First-principles data

crystal  space group  system  theory  result
CdHg₂MgS₄  P3m1  -  DFT-r2SCAN  E_form -0.73 eV atom⁻¹
Cd₃S₄SeZn₂  R3m  uniaxial strain ε = -1.5% along [112̄0]  DFT-HSE06  computed bandgap 1.67 eV
Ge₂Si₂TaW  Cm  -  SevenNet-0 (machine-learned potential)  bulk modulus B 169 GPa
Rb2SnBrCl3I2  Fmm2  -  DFT-HSE06  max. Γ phonon freq. (computed cell) 290.5 cm⁻¹